{"compound": "otherwise H-covered Ge(001)-2×1", "system": "reaction SiH3CH3(g) → SiH3* + CH3* (dissociative adsorption; SiH3 goes to the Sn atom and CH3 to the Ge atom) at the two atoms of one dimer (bare Ge and bare Sn), 2.56 nm² cell", "method": "RPBE//r²SCAN+rVV10", "remark": "not checked against measurements", "energy of adsorption before reaction, with negative values for bound states [eV]": 0.24, "best-site reaction energy, separated reactants to product (best of the sites found) [eV]": -0.54}
{"compound": "aluminum-assisted abstraction MoI4* + Al* → MoI3* + AlI* on Mo(110) precovered with 14.3 Al per nm²", "system": "cell cross-section 1.12 nm^2", "method": "r²SCAN+rVV10//rev-vdW-DF2", "remark": "the same calculation in rev-vdW-DF2 missed its lab check on clean surfaces' barriers", "Ea relative to separately adsorbed reactants [eV]": 0.75}
{"compound": "a regular Hf atom (as a self-trapping site) near the interface of amorphous HfO2 on amorphous In3GaZn2O8", "system": "2.4 Å into the amorphous HfO2 from interface 1, at a site bonded to 6 O", "method": "TASK", "remark": "one site in one model; shallow levels aren't counted", "stable charge state across the a-In3GaZn2O8 band gap [e]": 0.00}
{"compound": "monoclinic HfO2", "space_group": "P21/c", "system": "Lu on Hf's site next to W on Hf's site, charge -1, spin 1, about C1 symmetry, nucleus: Hf with 7 O at 2.04 to 2.24 Å, 3.41 Å from the atom with the most spin", "method": "r²SCAN on HSE06 geometries", "remark": "hardly checked against measurements for such a metal; the isotropic part lacks core polarization", "¹⁷⁷Hf isotropic hyperfine parameter a_iso [MHz]": 8.08, "dipolar ¹⁷⁷Hf hyperfine coupling constant T (A∥ = a_iso + 2T) [MHz]": 0.23}